Simulation summary

Formula & Space group & Case & Method & Remark & Result \\
\hline
3C-SiC & F-43m & Si on C's site, 3C polytype, charge +1, spin 1/2, about Cs symmetry, nucleus: C with 4 Si at 1.88 to 1.90 Å, 3.1 Å from the atom with the most spin, mean of 2 alike & HSE06 & - & smallest-magnitude principal value of the ¹³C hyperfine tensor 2.12 MHz; intermediate-magnitude principal value of the ¹³C hyperfine tensor 2.23 MHz; principal ¹³C hyperfine coupling constant of largest magnitude 17.7 MHz; core contribution to A$_{iso}$(¹³C) -5.76 MHz \\
reaction CoCp2* → Co(cyclo[CCHCHCHCH])(Cp)* + H* on Co/Si-terminated CoSi(100) precovered with 14.1 Si per nm² & - & slab cell with a surface area of 1.56 nm² & rev-vdW-DF2 & - & C-H bond length in the transition state (breaking bond) 1.54 Å; magnitude of the TS imaginary frequency with the slab atoms held fixed 570 cm⁻¹; net Bader charge of the adsorbate at the transition state -0.67 e; zero-point vibrational energy correction to the forward reaction barrier -0.13 eV \\
amorphous mixed oxide of indium, gallium and zinc in the atomic proportions 1:4:1 & - & O atom (bonded to 2 Ga and 1 Zn; 3.99 Å from the defect) at interstitial H (charge -1; as a hydroxyl; nearest metals Ga at 2.3 Å, Ga at 2.5 Å, Ga at 2.5 Å, Ga at 2.6 Å and Ga at 2.7 Å) & HSE06 on r2SCAN geometries & such values missed their lab check; a learned potential made the glass; it may ionize in a larger cell; metals trap two of the electrons, and in HSE06 such forms are almost never as stable as charge +1 & oxygen-17 quadrupolar coupling C_Q 4.88 MHz \\
Ge(100)-(2×1), with one H on each dimer atom & - & etch step (*Ge)2(*GeH)Ge• + CH2F2(g) → (*Ge)2(*GeH)GeF + CH2F(g) (the dangling bond taking F from CH2F2), 1.28 nm² cell & transition-state theory on HSE06-D3(BJ)//r2SCAN+rVV10 with a ωB97M-V cluster correction & r2SCAN+rVV10 missed its lab check on barriers; semilocal DFT tends to lower or remove radicals' barriers & decadic logarithm of the barrier-crossing frequency per vacant site in s⁻¹ from the gas at 1 Torr and 25 °C -21.5; decadic logarithm of the barrier-crossing frequency per vacant site in s⁻¹ from the gas at 1 Torr and 250 °C -10.9; decadic logarithm of the barrier-crossing frequency per vacant site in s⁻¹ from the gas at 1 Torr and 600 °C -5.0; log10 of the rate constant in s⁻¹ for passage from the adsorbed state through the TS at 25 °C -14.2; log10 of the rate constant in s⁻¹ for passage from the adsorbed state through the TS at 250 °C -2.6 \\
m-phase HfO$_2$(001) on an amorphous SiO$_2$ layer & - & O atom (bonded to 2 Hf at 1.92 to 1.97 Å with an angle of 109°; 3.2 Å from the defect's centre; 0.3 Å into the monoclinic HfO2 from the interface) at an O vacancy (charge -2; 3.5 Å into the monoclinic HfO2 from the interface) in a stack & HSE06 & one small model of the interface & oxygen partial atomic charge (IAO scheme, ground state) -0.69 e \\
amorphous mixed oxide of indium, gallium and zinc in the atomic proportions 10:1:1 & - & Ga atom (neighbours O at 1.85, 1.86, 2.06 and 2.11 Å; H at 1.62 Å; nearest metal In at 3.07 Å; 1.62 Å from the defect) at an O vacancy holding two H (charge 0; as two H on metals; the missing O was bonded to 3 In and 1 Ga; nearest metals Ga at 1.8 Å, In at 2.3 Å, In at 2.4 Å, In at 2.5 Å and In at 3.6 Å) & LAK ΔSCF on r2SCAN geometries & not checked against measurements; a learned potential made the glass; includes a lasting rearrangement of the glass & XPS chemical shift ΔE$_b$ of the Ga 2p level relative to its mean in the defect-free film 0.03 eV \\
Ga on Hf's site near the interface of amorphous HfO2 on amorphous InGaZnO4 & - & 0.6 Å into the amorphous HfO2 from interface 2, at a site bonded to 8 O & HSE06 & one site in one model; involves a charge at which the stack's own anions bond to each other; this method missed its lab check & +1/-1 CTL referenced to the VBM of amorphous InGaZnO$_4$ 1.58 eV; conduction band minimum of amorphous InGaZnO$_4$ minus the (+1/-1) charge transition level 1.04 eV; +1/-1 CTL referenced to the VBM of amorphous HfO$_2$ 1.07 eV; conduction band minimum of amorphous HfO$_2$ minus the (+1/-1) charge transition level 4.49 eV \\
SiH$_2$Cl(ads) on Si-terminated t-WSi$_2$(112) with preadsorbed Si (14.5 nm⁻²) & - & slab cell with a surface area of 1.24 nm² & r2SCAN+rVV10//rev-vdW-DF2 & the same calculation in rev-vdW-DF2 missed its lab check on clean surfaces; the surface itself rearranges; the search may have missed a lower arrangement of the layer & formation energy relative to SiH$_4$(g), HCl(g) and H$_2$(g) -1.94 eV; change in E$_{ads}$ with respect to the pristine surface (positive = less strongly bound) -0.14 eV \\
cubic gallium arsenide & - & Os$_{\mathrm{Ga}}$ center, total spin moment of 1 μB in the 0 charge state and 2 μB in the -1 charge state & HSE06 & the spin is unsure; such values missed their lab check & emission linewidth at 0 K for hole capture by the -1 charge state 0.12 eV \\
thermal ALD of Ni on Ni(111) from NiCl2, then O2, then NH3 & - & doses: 10 Pa for 2 s then 100 Pa for 10 s then 100 Pa for 10 s, with 5 s purges & a mean-field microkinetic model on r2SCAN+rVV10//rev-vdW-DF2 (worse than guessing on published processes) & this model missed its lab check; growth may be false or begin too cold, as the functionals may put it too far downhill; saturation is unsure, as dense layers rebuild the surface; self-limited growth, with solid Ni3N (which is unstable to its elements at 300 °C, and so stands for an impure film) favoured & net per-cycle Ni growth at 200 °C 2.3 atoms/nm² \\
bilayer of GaSe-type GaInTe2 (Te-In-Ga-Te from the bottom) on GaSe-type GaInTe2 (Te-Ga-In-Te from the bottom) midway between AbbA BaaB and AbbA CbbC stacking & - & stacking order: bottom → top, anions: uppercase & HSE06-D3(BJ) on r2SCAN+rVV10 geometries & not checked against measurements; sensitive to the layer spacing, which this method didn't relax & relative energy with respect to AbbA BaaB stacking 29.74 meV per unit cell \\
diamond(100)-(2×1), with one H on each dimer atom, after adsorbing 1.0 HCl per nm² & - & 1.01 nm² cell & r2SCAN+rVV10 & a rebuilt layer, which a real surface needn't reach; from a provisional projection & ⟨ICOHP⟩ of Cl–C bonds, added Cl bound to 1 C -7.57 eV; average Cl–C ICOBI of added Cl atoms coordinated to 1 C 0.92 \\